| compound | symmetry | case | method | remark | result |
|---|---|---|---|---|---|
| Sr2SnSe3 | Immm | holes | HSE06 + SOC | - | thermopower S with 1e+18 carriers/cm³ at 300 K 619 μV/K; thermopower S with 1e+19 carriers/cm³ at 300 K 421 μV/K; thermopower S with 1e+20 carriers/cm³ at 300 K 225 μV/K; thermopower S with 1e+21 carriers/cm³ at 300 K 51 μV/K |
| eta-Nb3Cr3C | - | holes | r2SCAN + SOC | The undoped crystal's own electrons and holes change the coefficient by 10 μV/K or more up to 10²¹ per cm³ at 300 K, up to 10²¹ at 600 K and up to 10²¹ at 900 K, and the second set's often at heavier doping and lower temperature too. Those values, of which some even have their sign reversed, hang on the overlap, and on giving electrons and holes the same relaxation time. r2SCAN can close a real gap. HSE06 gives these bands no gap | thermopower S with 1e+18 carriers/cm³ at 300 K -8 μV/K; thermopower S with 1e+19 carriers/cm³ at 300 K -8 μV/K; thermopower S with 1e+20 carriers/cm³ at 300 K -2 μV/K; thermopower S with 1e+21 carriers/cm³ at 300 K 20 μV/K |
| α-WB | I4_1/amd | inner-shell 4f7/2 electrons of W atoms | HSE06 | - | binding energy relative to the Fermi level 31.81 eV |
| SrBiF7 | P21/m | holes | r2SCAN + SOC | The holes are so heavy that they may hop rather than move in bands, which the calculation assumes | thermopower S with 1e+18 carriers/cm³ at 600 K 813 μV/K; thermopower S with 1e+19 carriers/cm³ at 600 K 615 μV/K; thermopower S with 1e+20 carriers/cm³ at 600 K 417 μV/K; thermopower S with 1e+21 carriers/cm³ at 600 K 227 μV/K |
| FeN | F-43m | T = 600 K | r²SCAN | These force constants put the top of the spectrum at 581 cm⁻¹, where frozen waves give 616, so the fit is doubtful | κL 54 W/(m K); lattice thermal conductivity without isotope scattering 55 W/(m K); lattice thermal conductivity at a crystallite size of 100 nm 23 W/(m K); lattice contribution to the thermal diffusivity 16 mm²/s; constant-volume volumetric heat capacity ρc_v 3.50 MJ/(m³ K); heat-capacity-weighted anharmonic linewidth (% of frequency) 0.85 |
| AgAl(SO4)2 | C2/m | holes | r2SCAN + SOC | The holes are so heavy that they may hop rather than move in bands, which the calculation assumes | thermopower S with 1e+18 carriers/cm³ at 900 K 815 μV/K; thermopower S with 1e+19 carriers/cm³ at 900 K 617 μV/K; thermopower S with 1e+20 carriers/cm³ at 900 K 418 μV/K; thermopower S with 1e+21 carriers/cm³ at 900 K 216 μV/K |
| KLuS2 | R-3m | - | r²SCAN | - | rms vibrational amplitude of potassium in the c direction at 298 K 0.109 Å; K RMS displacement ⊥ c at 298 K 0.123 Å; rms vibrational amplitude of lutetium in the c direction at 298 K 0.091 Å; Lu RMS displacement ⊥ c at 298 K 0.080 Å; rms vibrational amplitude of sulfur in the c direction at 298 K 0.090 Å; S RMS displacement ⊥ c at 298 K 0.087 Å |
| GaSiAsSe | P3m1 | T = 300 K | r2SCAN+rVV10 | - | cubic anharmonic force as a percentage of the harmonic force at classical thermal displacements 16; four-phonon share of heat-carrying phonon scattering in per cent 8; off-diagonal contribution to lattice thermal conductivity in percent 0.00 |
| Ag2AlF5 | Immm | electrons in the conduction band | HSE06 + SOC | - | thermopower S with 1e+18 carriers/cm³ at 600 K -514 μV/K; thermopower S with 1e+19 carriers/cm³ at 600 K -318 μV/K; thermopower S with 1e+20 carriers/cm³ at 600 K -139 μV/K |
| TiCu2P | I4_1/amd | - | r²SCAN | - | EPC constant λ 0.46; share of the total EPC constant due to the three lowest-frequency phonon branches 13 %; critical temperature for superconductivity 0.92 K; Tc (anisotropic) 2.6 K; superconducting transition temperature from the McMillan formula 1.1 K; Allen-Dynes superconducting critical temperature 1.1 K |
| Ba2CaCu2ZnO6 | P4/mmm | T = 300 K | r²SCAN | - | κL along a in a single 100 nm grain 3.6 W/(m K); lattice contribution to the thermal conductivity along b within one grain of size 100 nm 3.6 W/(m K); lattice contribution to the thermal conductivity along c within one grain of size 100 nm 1.2 W/(m K) |
| BaIr2In9 | P6/mmm | - | PBEsol + SOC | - | EPC constant λ 0.21; share of the total EPC constant due to the three lowest-frequency phonon branches 23 %; critical temperature for superconductivity 0.00 K; Tc (anisotropic) 0.00 K; renormalized Sommerfeld coefficient γ0(1 + λep) 5.5 mJ/(K² mol of formula units); density of states at the Fermi level for both spins 0.16 per eV per atom |
| Cr-jarosite KCr3(SO4)2(OH)6 | - | - | r2SCAN+U | - | rms vibrational amplitude of sulfur in the c direction at 298 K 0.066 Å; S RMS displacement ⊥ c at 298 K 0.077 Å; rms vibrational amplitude of oxygen in the c direction at 298 K 0.094 Å; O RMS displacement ⊥ c at 298 K 0.095 Å |
| ScTaO4 | Pnc2 | - | r²SCAN | - | calculated direct gap Eg^dir 4.15 eV; calculated energy gap including spin-orbit interaction 4.13 eV |
| Ba3Hf2O7 | I4/mmm | electrons in the conduction band | HSE06 + SOC | - | thermopower S with 1e+18 carriers/cm³ at 900 K -696 μV/K; thermopower S with 1e+19 carriers/cm³ at 900 K -498 μV/K; thermopower S with 1e+20 carriers/cm³ at 900 K -305 μV/K; thermopower S with 1e+21 carriers/cm³ at 900 K -129 μV/K |
| TlCoUS3 | Cmcm | at 300 K | r²SCAN | - | κL along a in a single 100 nm grain 1.2 W/(m K); lattice contribution to the thermal conductivity along b within one grain of size 100 nm 0.19 W/(m K); lattice contribution to the thermal conductivity along c within one grain of size 100 nm 1.3 W/(m K) |